[HSE06 + spin-orbit coupling] Ga for Si in the film (site 20, with 6 Ti and 4 Si as neighbours) at a contact of amorphous Ti0.50Si0.50 on Si, wide sample 3: energy of segregation from the bulk = -0.83 eV, change in n-type Schottky barrier height = 0.006 eV
[r²SCAN (our DFT code, on a learned potential's structure)] Cu Σ3(112) grain boundary with a vacancy at the loose site: resistance-area product = 0.126 fΩ m²
[r²SCAN (our DFT code, on a learned potential's structure, cutoff ev: 500, lead ang: 26, mesh ang: 30, transmission mesh ang: 130)] Σ13(320) GB in copper with a substitutional sulfur solute at the expanded site: resistance-area product = 0.733 fΩ m²
[HSE06 (VASP, on relaxed structures)] Si⁰ → Si³⁺ → O diffusion pathway of P at the rough Si(001)–SiO₂ boundary (entry 2, Si–Si = 2.27 Å, Si–O–Si = 124°): energy of formation relative to the atom in the silicon crystal = 2.55 eV
[r²SCAN] Σ = 5 (310) molybdenum grain boundary with oxygen segregated to the tight substitutional site: grain boundary segregation energy per defect = -2.39 eV, excess volume ΔV/A = 0.734 angstrom
[r²SCAN (VASP, relaxed)] P substituting for Si in plane 3 (site 3, 4 Si neighbors) at the a-Co₀.₅₀Si₀.₅₀/Si interface, sample 2: energy of segregation from the bulk = -0.63 eV, change in n-type Schottky barrier height = -0.590 eV, ΔV on dopant incorporation = 0.0846 Å³
[r²SCAN] B substituting for Si in atomic layer 1 of the interface between amorphous Ti₀.₅₀Si₀.₅₀ and Si (site 3, coordinated by 4 Ti and 2 Si, sample 14): ΔV on dopant incorporation = -5.92 Å³, energy remaining after the dopant is removed = 0.0011 eV, unsigned residual change in volume following dopant removal = 0.32 Å³
[r²SCAN] Sb substituting for Si in plane 5 (site 8, 4 Si neighbors) at the a-Ti₀.₅₀Si₀.₅₀/Si interface, wide sample 1: ΔV on dopant incorporation = 3.78 Å³, energy remaining after the dopant is removed = 0.024 eV, unsigned residual change in volume following dopant removal = 2.4 Å³
[r²SCAN (our DFT code, on a learned potential's structure, mesh ang: 32)] Σ9(221) grain boundary in Mo, second form, with its roomy atom taken out: grain boundary segregation energy per defect = -3.17 eV, grain boundary energy (GBE) = 2.279 J/m²
[r²SCAN (VASP, relaxed, cells: 2)] Ga for Ge in plane 3 (site 5, with 2 Ge and 2 Si as neighbours) at a contact of amorphous Ti0.50(Si,Ge)0.50 on Si0.5Ge0.5, wide sample 7: energy of segregation from the bulk = -0.21 eV, change in n-type Schottky barrier height = 0.169 eV, ΔV on dopant incorporation = -2.21 Å³
[r²SCAN (VASP, unrelaxed, cells: 4, spin orbit: False)] Sb substituting for Si in plane 4 (site 3, 4 Si neighbors) at the a-Ni₀.₅₀Si₀.₅₀/Si interface, sample 4: energy of segregation from the bulk = -0.8 eV, change in n-type Schottky barrier height = -1.083 eV
[r²SCAN (VASP, relaxed, arrangements: 3)] O-to-O hop of magnesium past substitutional Sn on the Si⁴⁺ site in model B of the Si(110)–SiO₂ interface (Si–O–Si bond angles 138° and 142° around site 20): energy of formation relative to the atom in the silicon crystal = -6.03 eV